Simulation summary

La2AuGe [Fm-3m] (at the lattice parameters of La2ZnGe) was studied in mBEEF, where its computed band gap equals 0.0 eV.
Within M06-SX, platinum(II) sulfate [I-4] is found to have a computed band gap of 4.4 eV.